DFT results

formula; symmetry; case; method; remark; result
hexagonal Hf; P6_3/mmc; migration of the Pd interstitial; RPBE on r2SCAN geometries; "not checked against measurements; activation energies built on it missed their lab check"; "migration barrier within the (001) plane 0.04 eV; Em (3D) 0.18 eV"
hexagonal B2 Nb1; P6/mmm; migration of the Mo interstitial; optB86b-vdW on r2SCAN geometries; not checked against measurements; "migration barrier within the (001) plane 2.10 eV; Em (3D) 2.38 eV; solution energy at the highest saddle point, relative to bulk Mo 11.60 eV; ΔE (true interstitial − most stable form, on a host atom's site) 1.65 eV; Em for the direct interstitial mechanism, solute never residing on a host site 0.45 eV"
orthorhombic Si2 Ti1; Cmcm; vacancy-mediated Pt diffusion, replacing silicon, paired with a silicon vacancy, with a < c < b; r2SCAN; "not checked against measurements; activation energies built on it missed their lab check"; "migration barrier within the (010) plane 1.37 eV; upper bound on the 3D migration barrier 2.61 eV; highest saddle-point energy for solute jumps, relative to the most stable solute–vacancy pair 1.37 eV"
θ-Al2O3; C2/m; migration of the Be interstitial, path: the lowest for long-range travel along one line, charge +2; r2SCAN; not checked against measurements; Em 0.85 eV
Pd2Si; P-62m; Mn migration by the interstitial mechanism; PBEsol on r2SCAN geometries; not checked against measurements; "migration barrier within the (001) plane 3.22 eV; upper bound on the 3D migration barrier 3.35 eV; solution energy at the highest saddle point, relative to bulk Mn 4.30 eV"
cubic Hf1 N1; Fm-3m; migration of the Sb interstitial; RPBE on r2SCAN geometries; not checked against measurements; "Em (3D) 3.44 eV; solution energy at the highest saddle point, relative to bulk Sb 15.31 eV; ΔE (true interstitial − most stable form, on a host atom's site) 3.33 eV; Em for the direct interstitial mechanism, solute never residing on a host site 0.21 eV"
3C-SiC; F-43m; migration of the Co interstitial, path: the lowest for long-range travel, charge +1; PBEsol; not checked against measurements; "Em 2.33 eV; pressure derivative of the migration barrier, dE_m/dP 3.7 Å3; rate of change of the diffusion barrier with equibiaxial tensile strain in the (001) plane, lowest value over orientations -101 meV/%; highest slope of migration energy vs. tensile biaxial strain in the (001) plane among hop orientations -32 meV/%; minimum strain derivative of the migration barrier over orientations, uniaxial stress along [110] (tensile strain positive) -111 meV/%; max. dE_m/dε over orientations (uniaxial stress ∥ [110], tensile ε > 0) 42 meV/%"
diffusion of the pair of substitutional P and a vacancy on Ru sites along the Σ3 (111)[1-10] symmetric tilt grain boundary in CsCl-type RuAl; -; -; RPBE; "not checked against measurements; the defect's lowest form includes an antisite, and might come apart; a path might leave an antisite behind"; "[1-10] migration barrier 2.06 eV; [11-2] migration barrier 2.06 eV"
diffusion of the substitutional Cl–Al-vacancy pair along the Σ3 (112)[1-10] STGB of CsCl-type IrAl; -; -; PBEsol; not checked against measurements; "[1-10] migration barrier 2.58 eV; [11-1] migration barrier 3.46 eV; excess migration barrier over bulk for the easiest direction 0.27 eV; migration barrier in the easiest direction minus the bulk's, plus the segregation energy -0.02 eV"
rutile SnO2; P4_2/mnm; migration of the Ag interstitial, path: the lowest for long-range travel along one line, charge +2; PBEsol; not checked against measurements; "Em 0.35 eV; pressure derivative of the migration barrier, dE_m/dP -0.7 Å3"
cubic Al3 Sc1; Pm-3m; vacancy-mediated Os diffusion, Al-site substitutional–vacancy pair, vacancy also on the Al site; r2SCAN; "not checked against measurements; activation energies built on it missed their lab check"; "Em (3D) 2.38 eV; highest saddle-point energy for solute jumps, relative to the most stable solute–vacancy pair 2.38 eV"
trigonal Al3 Ni2; P-3m1; vacancy-mediated Ti diffusion, Ni-site substitutional–vacancy pair, vacancy also on the Ni site; RPBE on r2SCAN geometries; "not checked against measurements; an upper bound; activation energies built on it missed their lab check"; "migration barrier within the (001) plane 2.18 eV; upper bound on the 3D migration barrier 2.71 eV; highest saddle-point energy for solute jumps, relative to the most stable solute–vacancy pair 1.84 eV"
cubic Ag; Fm-3m; vacancy-mediated Ca diffusion, Ag-site substitutional–vacancy pair, vacancy also on the Ag site; optB86b-vdW on r2SCAN geometries; not checked against measurements; "Em (3D) 0.59 eV; highest saddle-point energy for solute jumps, relative to the most stable solute–vacancy pair 0.23 eV; solute–vacancy binding enthalpy at 0 K (positive when the pair is bound) 0.15 eV"
orthorhombic Ni2 Si1; Pnma; migration of the Li interstitial, cell setting with b < a < c; RPBE on r2SCAN geometries; not checked against measurements; "migration barrier Em (∥ [010]) 0.57 eV; migration barrier within the (100) plane 0.81 eV; Em (3D) 1.02 eV; solution energy at the highest saddle point, relative to bulk Li 3.07 eV"
orthorhombic Ir1 Si1; Pnma; vacancy-mediated Ca diffusion, substitutional on the Si site, paired with a Si vacancy, b < a < c setting; RPBE on r2SCAN geometries; "not checked against measurements; the whole cell distorts, so it may depend on the cell's size; an upper bound; activation energies built on it missed their lab check"; "migration barrier Em (∥ [010]) 1.98 eV; upper estimate of the hopping barrier for two-dimensional migration within the (100) plane 2.60 eV; upper bound on the 3D migration barrier 2.60 eV; highest saddle-point energy for solute jumps, relative to the most stable solute–vacancy pair 0.71 eV"
bixbyite Sc2O3; -; vacancy-assisted diffusion of substitutional In on Sc sites, path: the lowest for long-range travel, charge -3; HSE06; not checked against measurements; Em 2.50 eV